Calculated properties

Crystal; Space group; System; Theory; Remark; WF [eV]; lab value
NbP; I41md, tetragonal; (110) surface plane, 5.9 Å thick film; DFT-PBE; -; 3.83; -
CoNiGe2; Pmc21, orthorhombic; (010) surface plane, 17.9 Å thick film; DFT-PBE; -; 4.41; -
Sn4Ge3; C2/m, monoclinic; (001) surface plane, 12.1 Å thick film; DFT-PBEsol; -; 4.25; -
W2MoSi6; Fmmm, orthorhombic; (010) surface plane, 7.9 Å thick film; DFT-PBE; -; 4.48; -
L12 Fe3Ge; -; (111) surface plane, 10.5 Å thick film; DFT-PBEsol; -; 4.71; -
Zn2C; P42/mnm, tetragonal; (001) surface plane, 4.9 Å thick film; PBEsol+D3(BJ); -; 4.54; -
HfPdAl; F-43m, cubic; (110) surface plane, 10.9 Å thick film; DFT-PBEsol; -; 4.08; -
CuSe; P4/nmm, tetragonal; free-standing 2D crystal, 3-layer stack; DFT-PBE; -; 5.49; -
CoNiAl2; P4/mmm; (110) surface, 8.0 Å film; DFT-PBEsol; -; 4.91; -
LiAg2Ga; Fm-3m, cubic; (110) surface plane, 4.5 Å thick film; DFT-PBEsol; -; 3.89; -
HfNbC2; P-6m2, hexagonal; (11-20) surface plane, 9.6 Å thick film; DFT (r2SCAN); -; 3.68; -
SnP; I4mm; (110) surface, 5.4 Å film; DFT-PBEsol; -; 4.64; -
fluorite-type CoSi2; Fm-3m; (111) surface, 18.6 Å film; vdW-DF; -; 5.07; CoSi2 (Fm-3m): work function = 4.55 eV (polycrystal)
ZrN; -; (10-10)-cut slab, about 11 Å thick, with phosphorus in place of the outermost nitrogen; DFT-PBEsol; -; 4.88; -
hexagonal ReB2; P63/mmc; (10-10) surface, 7.6 Å film; DFT (r2SCAN); -; 4.82; -
MoAs; P63/mmc; (11-20) surface, 5.0 Å film; DFT-PBEsol; -; 4.44; -
Mo3CrN4; P-3m1, trigonal; (10-10) surface plane, 7.3 Å thick film; DFT-PBEsol; doubtful; 4.78; -
MgNi2Ga; Fm-3m, cubic; (110) surface plane, 8.3 Å thick film; DFT-PBEsol; -; 4.27; -
B11 TiAg; P4/nmm; (100) surface, 8.7 Å film; DFT-PBE; -; 3.61; -
MnBi2Te4; -; neutral Bi-on-Te antisite (next to 3 Mn) in a sheet, with +0.8% equibiaxial in-plane strain applied to a 28-atom cell; DFT-PBEsol; doubtful; 4.32; -
NiCu; -; (11-20)-cut slab, ≈7-Å-thick layer, film plane {110} in the underlying cubic frame, outermost Cu exchanged for Ag; DFT (LDA); -; 4.44; -
CuGaO2; R3m, rhombohedral; free-standing 2D crystal, 1L nanosheet; DFT (LDA); doubtful; 5.20; -
NiTeSe; P3m1, trigonal; (11-20) surface plane, 7.5 Å thick film; WC; -; 4.76; -
MgMnGe; -; (001)-cut slab, about 13 Å thick, with cadmium in place of the outermost magnesium; DFT (LDA); -; 4.38; -